m-HfO2, substitutional Nb impurity at the Hf site complexed with a substitutional Si impurity at the Hf site, total magnetization (μB): 1 for q = 0, 2 for q = -1, metastable minimum for q = -1 / r2SCAN + one-dimensional multiphonon theory with HSE06 coupling (remark: from an extrapolated curve; such values missed their lab check badly, and real capture can be far faster) / direct NMP electron capture cross section, 300 K, charge state 0: 2e-15 cm²
α-cristobalite SiO2(101) with 4.9 OCH3 per nm², etch step (*O)3Si(OCH3) + HCl(g) → (*O)3SiCl + CH3OH(g) (HCl replacing OCH3), 1.63 nm² slab model / rev-vdW-DF2//r2SCAN+rVV10 (remark: not checked against measurements) / E_ads = E(surface + reactant) − E(surface) − E(reactant): -0.33 eV / relative energy of the separated products (separated reactants = 0): 0.29 eV / reaction energy from separated reactants to separated products at the most favorable site found: 0.21 eV / final-state energy relative to the separated reactants (products still adsorbed): -0.07 eV / energy required to desorb the volatile reaction product: 0.35 eV
aqueous-phase Si-C oxidation of Si(OH)F2-CH2SiH3 (cluster model of either SiC or SiCO) by H2O2, stepwise oxidative pathway, 1 M etchant, 3 added explicit waters / ωB97M-V/SMD//B3LYP-D4 (remark: this method missed its lab check; probably too high, as this functional overestimates saddles with a long O-O bond) / ΔG‡ at 25 °C (maximum rise in G from the reactants or any prior minimum): 135.3 kJ/mol / common logarithm of the transition-state theory (TST) rate per bond per second in 1 molar etchant at 25 °C: -10.9 / Eyring log(k2/M⁻¹ s⁻¹) per bond at 25 °C and infinite dilution: -10.9
clean rutile TiO2(110), reaction MeOH → OMe* + H* (dissociative adsorption), lateral cell area of 1.15 nm² / HSE06-D3(BJ)//r2SCAN+rVV10 (remark: not checked against measurements; sensitive to the slab's thickness) / adsorption energy before reaction, E(adsorbed) − E(separated): -1.32 eV / reaction energy with the separated reactants as the zero of energy, to the product: -1.53 eV
insertion channel of the gas-phase SiF2 + RuOF4 reaction leading to RuO(SiF3)F3 / PW6B95-D3(BJ)//ωB97X-D3(BJ) (ωB97X-V for some structures) (remark: the same calculation in ωB97M-V missed its lab check on activation energies) / activation enthalpy ΔH‡ at 298 K for the singlet pathway from isolated reactants: -6.6 kJ/mol
InSb (F-43m) with S on 3.12% of the Sb sites (4.5×10²⁰ cm⁻³), periodic array of neutral dopants, at the undoped r2SCAN+rVV10 lattice, no spin-orbit coupling / HSE06 on r2SCAN geometries (remark: not checked against measurements) / valence-band shift ΔEv relative to the undoped crystal, aligned at the host cores: -0.071 eV / spectral weight PKm(k) of the valence band edge state: 96 % / percentage contribution of sulfur to the valence band maximum (VBM): 0.8 % / dopant-induced CB edge shift (host-core reference): -0.243 eV / CBM spectral weight: 85 % / atom-projected weight of S at the conduction band edge EC: 2.3 %
β-Ga2O3(010) (clean surface), etch step CF3I(g) → CF3 (on 1 O) + I (on 2 Ga), with the surface's Ga-O formed, and Ga-O and Ga-O parted (CF3I breaking its C-I bond), 1.37 nm² slab model / r2SCAN+rVV10 (remark: the surface is metastable, as it has a lower form) / slab HOMO energy vs. vacuum before the reaction step: -6.44 eV / vacuum-referenced lowest unoccupied eigenvalue of the slab prior to the step: -4.57 eV / outward dipole moment of the cell at the TS relative to the unreacted surface: 0.63 e Å
surface step Si3H8* + F* → SiH3SiH2SiH2* + HF* on the Si/Ti-terminated (0001) face of Ti5Si3 / rev-vdW-DF2 (remark: not checked against measurements; the program warned about an electronic state; an adsorbate has partly split) / reaction energy with each species adsorbed separately: 1.43 eV
conversion of one adsorbed N2H4 to 2 adsorbed NH2 species on the molybdenum (110) surface precovered by N(CH3)2 at an areal density of 4.5 per nm², lateral cell area: 1.12 nm² / harmonic transition-state theory on r2SCAN+rVV10//rev-vdW-DF2 (remark: the same calculation in rev-vdW-DF2 missed its lab check on clean surfaces' barriers; the barrier may be too high, as the path starts above the reactants' lowest state; the layer rearranges into a higher form than its reference, and a lower one may exist; any barrier to entering the layer is left out) / log₁₀ of the reaction probability per gas-surface collision at 300 °C, without blocking by the layer: -5.0
the aqueous cleavage of the Si-H bond of SiH(CH3)2-H (a cluster model of hydrogen-rich SiC or SiCO) by HF, 3 further explicit waters, etchant at 1 mol/L, direct path with no adduct / PBE0-D3(BJ)/SMD//B3LYP-D4 (remark: this method missed its lab check) / G(reactant complex) − G(separated reactants) at 25 °C: 29.0 kJ/mol / Gibbs energy of the activated complex minus that of the isolated reactants at 25 °C (Si–F formation and Si–H rupture with 4-fold hydrogen transfer): 104.7 kJ/mol / G(product complex) − G(separated reactants) at 25 °C: -52.3 kJ/mol
silicon dangling bond back-bonded to three N atoms with an S atom added, near the interface of SiO2 on Si3N4, 6.8 Å into the a-Si3N4 from interface 1 / HSE06 (remark: one site in one model; the passivant doesn't stay bonded at the defect; the defect moves or rebonds away from this site; its rebonding leaves an atom further out short of a bond) / net spin moment, q = +4: 1 Bohr magnetons / S–N bond length, the shortest bond of the S atom, in charge state +4: 1.639 Å / net atomic charge on the S atom from IAO population analysis, charge state +4: 0.91 e / maximum Hirshfeld spin moment on a single atom (S), charge state +4: 0.50 Bohr magnetons
cubic BAs in F-43m, No. 216, substitutional Cd impurity at the B site / r2SCAN with HSE06 band edges (remark: not converged with the cell's size; this method missed its lab check) / (0/1−) level relative to the valence band maximum: 0.65 eV / (0/1−) level's depth below the conduction band minimum: 1.18 eV
a single Si adatom on Os(0001) / r2SCAN+rVV10 (remark: not checked against measurements) / adsorption energy relative to the free atom (negative = bound): -5.935 eV
AlN(0001), with OH on three in four of the top Al atoms and H2O on the rest, Cl atom (no bond to the surface; accepting 3 H bonds from O) of reacted HCl (split into Cl (with no bond to the surface) and H (on O)), coverage 1.00 per nm² / PBEsol ΔSCF on r2SCAN+rVV10 geometries (remark: its lab check passed, but had no case like this; the slab has an unscreened polarization field; the surface is metastable, as it has a lower form; the slab's own field lowers the top's lines by roughly 0.55 eV against the substrate's; other products may be lower) / Cl 2p3/2 binding energy (referenced to the vacuum level of the adsorbate-free surface, calibrated to one measured line): 202.71 eV
Si, Pt at a substitutional site complexed with Sn at a substitutional site, charge +1, spin 1/2, about Cs symmetry, nucleus: Si with 4 Si at 2.35 Å, 3.76 Å from the atom with the most spin, mean of 2 alike / PBEsol on HSE06 geometries / spin density integrated over the atom's Voronoi cell: 0.027 electrons
a-Y2O3, one He atom, site of lowest insertion energy in one supercell, nearest atom of the unperturbed glass 2.43 Å from its center, tightest contact He–Y 2.46 Å / PBE0-D3(BJ) on r2SCAN+rVV10 geometries (remark: not checked against measurements; a learned potential made the glass) / incorporation energy E_inc (free-gas reference, negative means bound): 0.14 eV
amorphous 3:2:1 indium-gallium-zinc oxide, O atom (bonded to 3 In at 2.05 to 2.11 Å), defect-free, melt-quenched sample 4 / r2SCAN (remark: such values missed their lab check; a learned potential made the glass) / ¹⁷O quadrupole coupling C_Q (eQV_zz/h): 2.15 MHz / quadrupolar asymmetry: 0.77
elementary step CH3CHCH2* + * → CH3CHCH* + H* on Rh(100) / harmonic transition-state theory on RPBE//rev-vdW-DF2 / log10 k_fwd (s⁻¹) at 200 °C: 9.5 / log10 k_fwd (s⁻¹) at 300 °C: 10.1 / log10 k_fwd (s⁻¹) at 400 °C: 10.5 / common logarithm of the rate constant of the back reaction in s⁻¹ per site, at 300 °C and unit coverages: 8.6 / log10 γ at 300 °C, γ = reaction probability per gas-surface collision: -3.5
amorphous 1:4:1 indium-gallium-zinc oxide, O atom (bonded to 1 In and 2 Ga at 1.83 to 2.07 Å), defect-free, melt-quenched sample 8 / HSE06 on r2SCAN geometries (remark: such values missed their lab check; a learned potential made the glass) / ¹⁷O quadrupole coupling C_Q (eQV_zz/h): 6.09 MHz
second intermediate in the aqueous cleavage of the Si-O bond of SiF3-OAl(OH)2(H2O) (a cluster model of a silicate of Al) by OH⁻, 3 further explicit waters, etchant at 1 mol/L, associative path; at this point: adduct / ωB97M-V/SMD//B3LYP-D4 / Wiberg bond order between the central Si and the leaving O: 0.77 / IAO partial charge of the central Si: 1.98 e / IAO charge q(O) of the leaving atom: -1.08 e
ordinary near-interface N atom in the Si4O5N2/Si(001) system, 0.1 Å into the amorphous Si4O5N2 from interface 2, total charge +1, reaction: H in a bond of the channel → H on the interface's N / r2SCAN (remark: one path at one site in one model; not checked against measurements) / reverse activation energy: 1.83 eV
a-In-Zn-O (cation ratio In:Zn = 2:1), O atom (neighbours In at 2.09 Å (which has 5 O), In at 2.10 Å (5 O), Zn at 2.11 Å (5 O), In at 2.20 Å (5 O)), non-defective cell, melt-quench realization 3, spectrum broadened by 1 eV, photon energies calibrated using the experimental ZnO peak / r2SCAN with half a core hole (remark: such values missed their lab check; a learned potential made the glass) / leading-edge position of the O K-edge XAS at σ_abs = 0.25 Mb: 531.46 eV / E_centroid (O K-edge XAS, 528–548 eV): 538.34 eV / location of the 1st of 2 maxima in the O K-edge absorption cross-section: 533.7 eV / O K-edge absorption peak energy (2nd of 2 peaks): 536.5 eV
Si3Ge (P-4m2) with Zn on 6.25% of the Ge sites (7.5×10²⁰ cm⁻³), ordered alloy, periodic array of neutral dopants, at the undoped r2SCAN lattice, no spin-orbit coupling / HSE06 on r2SCAN geometries (remark: not checked against measurements) / shift caused by doping in the lowest of the levels split from the top of the valence band: -0.687 eV / spectral weight of the lowest VBM-derived level: 15 % / doping-induced shift of the second-lowest VBM-derived level: 0.327 eV / spectral weight of the second-lowest sublevel of the split valence band edge: 83 %
clean Ir(111) surface, surface Ir atom (bonded to 9 Ir, and to C and 2 Co of the adsorbate; level with the adsorbate-free surface's top heavy atom) beside reacted dicobalt hexacarbonyl tert-butylacetylene (split into C10H9Co2O4 (on Ir), 2 × CO (on Ir) and H (on Ir)), at a coverage of 0.63/nm² / PBEsol ΔSCF on r2SCAN+rVV10 geometries (remark: its lab check passed, but had no case like this; other products may be lower) / Ir 4f7/2 core-level binding energy (CLBE, Fermi-level reference, aligned to one measured peak): 60.83 eV / Ir 4f7/2 relative binding energy (substrate line set to zero): 0.02 eV